With PBEsol, we obtain for a Sc atom occupying an Al lattice site (Sc_Al) (site 1 of 7) in Al7 As1 Ga1 N7 [Pm] (1 out of 14) an energy of substitution of -0.6 eV. With optPBE-vdW, we obtain for a La atom occupying a Hf lattice site (La_Hf) (8-fold site) in Ge3 Hf5 [P63/mcm] (1 out of 20) (remark: doubtful) an energy of substitution of 1.9 eV.